| formula | case | functional | remark | result |
|---|---|---|---|---|
| hydroxylated (101) face of α-cristobalite (SiO$_{2}$) bearing 4.9 Q³ silanols per nm² | etch step (*O)3Ge(OH) + HF(g) + H2O(g) → (*O)3GeF + H2O(g) + H2O(g) (HF replacing OH, with H2O as the proton's relay; Ge in place of the reacting Si atom), lateral cell size: 1.63 nm² | RPBE//r2SCAN+rVV10 | r2SCAN+rVV10 missed its lab check on barriers; a lower path may exist | intrinsic activation barrier (referenced to the adsorbed reactants) 0.90 eV; transition state energy E$_{TS}$ referenced to the free reactants 0.15 eV; E$_{a}$,rev (from adsorbed products) 0.96 eV; overall activation energy (maximum energy rise from any state to any later state, desorption included) 0.90 eV |
| (2×1) Si(100) with H on every dimer atom, one each | etch step (*Si)2(*SiH)SiH + H(g) → (*Si)2SiH2 + *SiH• (H• breaking the Si-Si dimer bond), in-plane supercell area: 1.18 nm2 | r2SCAN+rVV10 | this method missed its lab check on barriers; no saddle was found; semilocal DFT tends to lower or remove radicals' barriers | activation barrier relative to the initial state 0.00 eV |